Computed values

The reaction O-HfCl2(OH)* + H2O → O-HfCl(OH)2* + HCl (co-reactant's ligand exchange; following O-H* + HfCl4 → O-HfCl3* + HCl and then O-HfCl3* + H2O → O-HfCl2(OH)* + HCl; the grafted Hf is bonded to one O and one OH of the surface) on α-cristobalite SiO<sub>2</sub>(101) terminated by 4.9 non-geminal single silanol groups per nm² (surface supercell of 1.63 nm²) was studied in r²SCAN+rVV10 (remark: this method missed its lab check on barriers), where its activation barrier (from the adsorbed state) equals 0.99 eV, its transition-state energy (relative to the separated reactants) equals 0.07 eV, its reverse barrier (from the adsorbed products) equals 0.12 eV and its overall barrier (largest rise from any state to a later one, desorption included) equals 1.22 eV.

The etch step (*Si)2SiCl2 + HCl(g) → (*Si)SiCl3 + *SiH (HCl breaking the Si-Si back bond; once the site has reacted with 1 HCl) on Si(111):H with one H per top Si (cell area 1.15 nm²) was studied in r²SCAN+rVV10 (remark: this method missed its lab check on barriers), where its activation barrier (from the adsorbed state) equals 1.70 eV, its transition-state energy (relative to the separated reactants) equals 1.50 eV and its reverse barrier equals 1.96 eV.